DFT results

Sc4AuZnGa2 in R-3m by DFT (r2SCAN) -> imaginary dielectric function ε2 (interband only) at 0.5 eV 51, imaginary dielectric function ε2 (interband only) at 0.75 eV 24, imaginary dielectric function ε2 (interband only) at 1 eV 24, imaginary dielectric function ε2 (interband only) at 1.25 eV 21, imaginary dielectric function ε2 (interband only) at 1.5 eV 22, imaginary dielectric function ε2 (interband only) at 2 eV 18
Ti6IrC4 in #63 by DFT (r2SCAN) -> imaginary dielectric function ε2 (interband only) at 0.5 eV 72, imaginary dielectric function ε2 (interband only) at 0.75 eV 46, imaginary dielectric function ε2 (interband only) at 1 eV 41, imaginary dielectric function ε2 (interband only) at 1.25 eV 32, imaginary dielectric function ε2 (interband only) at 1.5 eV 30, imaginary dielectric function ε2 (interband only) at 2 eV 18